Mo occupying an interfacial Si site in the coincidence-matched Si-terminated CoSi2(111)/β-Si3N4(0001) heterostructure, substituting on the most open Si site, one solute atom per 0.49 nm², matched at 4:1 surface cells, rotated by 0°, Si3N4 strained by -1.2% and -1.2% by r2SCAN (remark: not checked against measurements; an idealized interface, with no sites tried inside the Si3N4; depends on the coverage, as the cell is narrow) => ΔE_seg from a substitutional site in bulk CoSi2 (negative = attractive) -0.15 eV
Zn occupying an interfacial Si site in the coincidence-matched Si-terminated CoSi2(111)/Ta-terminated WC-type TaN(0001) heterostructure, areal solute density 1/0.86 nm⁻², commensurate 7:12 surface cells, θ = 10.9°, ε(TaN) = -2.2%, -2.2% by r2SCAN (remark: not checked against measurements; an idealized interface, with no sites tried inside the TaN) => solute segregation energy to the energetically preferred site from a substitutional site in bulk CoSi2 (negative if bound) -0.58 eV
Ni replacing Co at the Σ5 (310) symmetric tilt boundary about [001] in fluorite-structured CoSi2, Γ = 1/0.89 atoms/nm² by r2SCAN (remark: not checked against measurements) => solute segregation energy to the energetically preferred site from a substitutional site in bulk CoSi2 (negative if bound) -0.13 eV
P substituting for Si at the coincidence interface of Si-terminated CoSi2(111) with N-terminated wurtzite AlN(000-1), substituting for Si 2.5 Å from the interface plane, one solute atom per 1.10 nm², matched at 9:13 surface cells, rotated by 13.9°, AlN strained by 0.7% and 0.7% by r2SCAN (remark: not checked against measurements; an idealized interface, with no sites tried inside the AlN) => ΔE_seg from a substitutional site in bulk CoSi2 (negative = attractive) -0.04 eV
Si-terminated CoSi2(111)/Ru(0001) coincidence interface with Cu on the Co site, solute on the most compressed Co position, 1 solute per 0.86 nm² of interface area, 7:13 surface unit-cell matching, 5.2° relative rotation, Ru strains 2% and 2% by r2SCAN (remark: not checked against measurements; an idealized interface, with no sites tried inside the Ru) => ΔE_seg from a substitutional site in bulk CoSi2 (negative = attractive) 0.08 eV
As substituting for Si at the coincidence interface of Si-terminated CoSi2(111) with bcc Ta(110), one solute per 1.22 nm² of interface, lattice-matched at 5:8 surface cells with a 24.7° twist, mismatch strain of 0.5% and -1.5% taken up by Ta by r2SCAN (remark: not checked against measurements; an idealized interface, with no sites tried inside the Ta) => solute segregation energy to the energetically preferred site from a substitutional site in bulk CoSi2 (negative if bound) -0.34 eV